Calculated properties

| formula | symmetry | system | theory | remark | result |
|---|---|---|---|---|---|
| low quartz (O2Si) | - | complex formed by interstitial oxygen and a phosphorus-on-silicon substitution, charge +1, atom: O with 1 O at 1.47 Å and 1 P at 1.58 Å, part of the defect | r2SCAN meta-GGA | - | Bader charge of O (ground state) -0.82 e; change in the Bader charge of O (from the perfect crystal) 0.80 e |
| monoclinic O2Zr | - | complex formed by interstitial oxygen and a germanium-on-zirconium substitution, charge +2, on the O site with 3 Zr at 2.05 to 2.16 Å, atom: O with 1 O at 1.49 Å and 3 Zr at 2.31 to 2.74 Å, part of the defect | r2SCAN meta-GGA | - | Bader charge of O (ground state) -0.69 e |
| GaInO4Zn | P2/m | phosphorus-on-oxygen substitution, Ga and Zn arranged in rows, +1 charge state, oxygen site bonded to 2 Ga at 1.90 Å and 2 Zn at 1.99–2.34 Å | r2SCAN meta-GGA | - | Bader charge of O (one atom 1.7 Å from the defect's centre) -1.40 e; Bader charge of Zn (one atom 2.1 Å from the defect's centre) 1.09 e; Bader charge of Ga (mean over 2 atoms 2.3 Å from the defect's centre) 1.67 e; Bader charge of O (mean over 2 atoms 2.9 Å from the defect's centre) -1.30 e; Bader charge of Zn (one atom 3.1 Å from the defect's centre) 1.30 e; Bader charge of In (one atom 3.1 Å from the defect's centre) 1.94 e |
| m-HfO2 | - | complex formed by a hydrogen interstitial and an aluminum-on-hafnium substitution, in the q = -2 charge state | r2SCAN meta-GGA | - | Bader charge of O (one atom 4.1 Å from the defect's centre) -1.28 e; Bader charge of Hf (one atom 4.2 Å from the defect's centre) 2.64 e |
| ordered Hf0.5Zr0.5O2 | Pc | complex formed by an aluminum-on-zirconium substitution and an aluminum-on-zirconium substitution, -2 charge state, polar o-phase, Hf and Zr ordered on alternate (001) planes | r2SCAN meta-GGA | - | Bader charge of O (one atom 3.8 Å from the defect's centre) -1.25 e; Bader charge of Zr (one atom 4.3 Å from the defect's centre) 2.65 e |
| hydroxylated α-Al2O3(0001) termination with 15.3 μ-OH/nm² | - | O atom (in AlClHO; bonded to H and Al; accepting an H bond from O) of the adsorbed product of the step O-AlCl2* + H2O → O-AlCl(OH)* + HCl (earlier: AlCl3 monomer binds at O-H and loses Cl as HCl), surface coverage 0.73 nm⁻² | r2SCAN on r2SCAN+rVV10 geometries | the product may have lower forms | Bader charge of O (ground state) -1.46 e; Bader charge of O (with the core hole, counting its charge) -0.87 e; adsorbate's gain of Bader electrons with the core hole (which overstates the charge transfer) 0.14 |
| hydroxylated anatase TiO2(001) surface (4.7 terminal OH/nm²) | - | surface O atom (bonded to Ti; accepting an H bond from N, accepting an H bond from O; 0.2 Å below the adsorbate-free surface's top heavy atom) beside reacted SiMe2(NMe2)2 (turned into C6H19N2Si (with H from the slab, with no bond to the surface)), surface coverage 0.78 nm⁻² | r2SCAN on r2SCAN+rVV10 geometries | the real surface's full reconstruction is left out; other products may be lower | Bader charge of O (ground state) -1.09 e; Bader charge of O (with the core hole, counting its charge) -0.68 e |
| clean hexagonal La2O3(0001) | - | surface O atom (bonded to 4 La; 0.8 Å below the adsorbate-free surface's top heavy atom; one of 3 alike) beside the adsorbed product of the step HfCl4 → HfCl3* + Cl*, surface coverage 0.83 nm⁻² | r2SCAN on r2SCAN+rVV10 geometries | the product may have lower forms; a little less sure, as it converged slowly | Bader charge of O (with the core hole, counting its charge) -0.84 e |